Within r²SCAN molecular dynamics, the recoil ejection of O from the surface of Si0.5Ge0.5(100)-(2×1):H, one H per dimer atom, with an added O areal density of 6.5 nm⁻² (kick along the outward normal to the O atom, which has 2 O-Si bonds to the surface and lies 1.21 Å below the highest atom, 1.22 nm² cell at 0 K, one trajectory after a recoil of 12.02 eV) is found to have an upward displacement of the O atom at 71.88 fs of 3.50 Å and an upward displacement of the O atom at 99.82 fs of 4.00 Å.